Simulation summary

- tetragonal Nb5Zn (No. 123), at the lattice parameters of Zr5Zn: GGA-PBEsol nearest-neighbor distance averaged over all atoms 2.945 Å, mean bond length between the Nb site and its 12 nearest neighbours 3.056 Å
- monoclinic MnNi2Co3 (No. 12): MEAM (force field) B0 194 GPa
- monoclinic ordered MoTe1.75Se0.25 (No. 8), (100) biaxial strain, ε∥ = -3.6%, ε⊥ = 0: HSE06@PBE calculated minimum direct energy gap 1.146 eV
- tetragonal NaHO (No. 129): rev-vdW-DF2 median energy of optical transitions 10.11 eV
- orthorhombic Pb8S3O2SeTe2 (No. 25): TM (remark: doubtful: it includes the strain energy of another functional's geometry) formation enthalpy -0.54 eV atom⁻¹
- cubic K3SF (No. 221): SCAN mh* (harmonic average over directions) 1.087 mₑ
- tetragonal CoNi2Si2 (No. 139): DFT-LDA N(E) within ~0.2 eV of EF 0.792 states/eV per atom, spin polarization near EF -8.70 %, highest spin moment of any atom 0.724 μ_B
- hexagonal Ti3Co3GeSi2 (No. 174), +3% strain applied along the [0001] axis: SevenNet-0 (machine-learned potential) average volume per atom 13.3 A^3/atom
- Hg2ZnSe2Te (I-4m2): SevenNet-0 (machine-learned potential) average volume per atom 30.1 A^3/atom
- triclinic C10H12N2Te4 (No. 2): r2SCAN+D3(BJ) mh* (harmonic average over directions) 1.317 mₑ
- La3Ru2Ga3 (C2/m): GGA-PBEsol N(E) within ~0.2 eV of EF 0.617 states/eV per atom, Hill-averaged shear modulus GH 32.55 GPa, Young's modulus (Voigt–Reuss–Hill average) 84.95 GPa, isotropic Poisson ratio (VRH) 0.305, aggregate compressional wave velocity VP 3.899 km/s, speed of sound (shear waves, polycrystal) 2.066 km/s
- orthorhombic Si2CN4 (No. 41): HSE06+BSE ground-state direct-exciton binding energy 1.435 eV, n at 589 nm including e–h interaction 1.880